First-principles data

Crystal, Space group, Case, Functional, Remark, Result
WTiSn2Se8, C2/m, +1% biaxial strain in the (001) plane, DFT-PBEsol, -, elastic strain energy 0.845 meV/atom; mean in-plane stress σ∥ (positive = tensile) 0.577 GPa
AgPd₈, "I4/mmm, #139", +1.2% equibiaxial strain in (001), SevenNet-l3i5 (machine-learned potential), -, elastic strain energy 1.556 meV/atom; mean in-plane stress σ∥ (positive = tensile) 1.280 GPa
silver tetracyanoborate, "P-43m, #215", uniaxially strained by -0.8% along [001], DFT-r2SCAN, -, "elastic strain energy 0.052 meV/atom; uniaxial stress (+ tensile, − compressive) -0.018 GPa"
CH₄N₂Se, "Pmc2₁, #26", +5.4% shear deformation between [100] and [001], r²SCAN+D3(BJ), -, elastic strain energy 0.123 meV/atom; shear stress σs 0.058 GPa
AsW, "Cmcm, #63", -1.5% equibiaxial strain in (001), PET-OMAD-S (machine-learned potential), -, elastic strain energy 9.341 meV/atom; mean in-plane stress σ∥ (positive = tensile) -6.417 GPa
Ni₂PtTi, "P4/mmm, #123", "(001) in-plane biaxial strain of +3%, no out-of-plane cell relaxation", PET-MAD-S 1.6 (machine-learned potential), -, elastic strain energy 32.32 meV/atom; mean in-plane stress σ∥ (positive = tensile) 12.70 GPa
NiAuIn, Imma, "+1.6% uniaxial strain along [010], other dimensions held", SevenNet-0 (machine-learned potential), doubtful: it relaxed to a cell whose proportions differ from the given one's by over 8%, "elastic strain energy 1.534 meV/atom; uniaxial stress (+ tensile, − compressive) 1.636 GPa"
Ca₂Rh₃Zn, "R-3m, #166", uniaxially strained by +1% along [0001], PET-MAD-S 1.6 (machine-learned potential), -, "elastic strain energy 0.837 meV/atom; uniaxial stress (+ tensile, − compressive) 1.572 GPa"
Sc₆SeTe, "Amm2, #38", "(001) in-plane biaxial strain of +3%, no out-of-plane cell relaxation", DFT-r2SCAN, -, elastic strain energy 21.44 meV/atom; mean in-plane stress σ∥ (positive = tensile) 4.649 GPa
La₂NiSb, "Pnma, #62", uniaxially strained by +1% along [001], PET-OMat-S (machine-learned potential), -, "elastic strain energy 0.348 meV/atom; uniaxial stress (+ tensile, − compressive) 0.406 GPa"
sigma-phase AlTa₂, -, uniaxially strained by +1% along [100], PET-MAD-S 1.6 (machine-learned potential), -, "elastic strain energy 1.345 meV/atom; uniaxial stress (+ tensile, − compressive) 2.538 GPa"
zincblende mercury selenide, -, +1.5% shear deformation between [001] and [110], DFT-PBEsol, -, elastic strain energy 0.415 meV/atom; shear stress σs 0.321 GPa